compound; space group; case; theory; remark; result
Ca3 Nb2 O9 Sr1; P-3m1; -; r²SCAN+D3(BJ); -; maximum phonon frequency at Γ (simulation cell) 893.6 cm-1
TaNbAsP; Cm; -; DFT-r2SCAN; -; "maximum phonon frequency at Γ (simulation cell) 388.0 cm-1; energy of mixing ΔE_mix (reference states: Nb2AsP and Ta2AsP, both in space group Cm) 0.830 meV atom⁻¹"
Ba1 H1 Mg1 Sb1; P3m1; -; DFT-r2SCAN; -; maximum phonon frequency at Γ (simulation cell) 1052 cm-1
Ac1 Cu1 F6; C2/m; at p = 7.5 GPa; DFT-PBEsol; -; "maximum phonon frequency at Γ (simulation cell) 597.8 cm-1; maximum local spin moment 1.104 Bohr magnetons"
Be3ZnSe4; P-43m; -; DFT-r2SCAN; -; "maximum phonon frequency at Γ (simulation cell) 551.7 cm-1; energy of mixing ΔE_mix (reference states: ZnSe and BeSe, both in space group F-43m) 24.73 meV atom⁻¹"
Ni1 Pt4; I4/m; -; DFT-r2SCAN; doubtful: a reported test of magnetic order or of stability may not show what is said of it; maximum phonon frequency at Γ (simulation cell) 195.7 cm-1
Sr2TeCl2; P-3m1; -; PET-OMat-S+D3(BJ) (machine-learned potential); -; maximum phonon frequency at Γ (simulation cell) 191.3 cm-1
As1 B1 Ga2 N2; Imm2; -; DFT-PBEsol; -; maximum phonon frequency at Γ (simulation cell) 828.1 cm-1